{"formula": "V4Se5S4I4", "sg": "P4/nmm", "xc": "r²SCAN+D4", "formation energy [eV per atom]": -0.69}
{"formula": "Na6CaSe4", "sg": "P63mc", "xc": "r²SCAN+rVV10", "formation energy [eV per atom]": -1.35}
{"formula": "AgMn2FeSe4", "sg": "I-42m", "xc": "r²SCAN", "formation energy [eV per atom]": -0.63}
{"formula": "CaBe2Ge2", "sg": "P4/nmm", "xc": "r²SCAN", "formation energy [eV per atom]": -0.31}